Calculated properties

[DFT (r2SCAN)] FeNi2Ir (Pmmn, no. 59): local magnetic moment on Fe = 3.17 μB, local magnetic moment on Ni = 0.85 μB, local magnetic moment on Ir = 0.78 μB
[r²SCAN+rVV10] SrLaAgTe3 (P21/m): V_zz(Ag) = 2.13 ×10²¹ V/m², quadrupole asymmetry parameter for silver = 0.24, V_zz(Sr) = -2.12 ×10²¹ V/m², quadrupole asymmetry parameter for strontium = 0.42, absolute value of the nuclear quadrupole coupling constant of strontium = 15.6 MHz, highest Sr NQR frequency = 2.56 MHz
[DFT (r2SCAN)] YGaF6 (Fm-3m, no. 225): compression modulus = 98 GPa
[DFT (r2SCAN)] HfFeSi2 (Pnma, no. 62): average imaginary part of the interband relative permittivity (800–2500 nm) = 18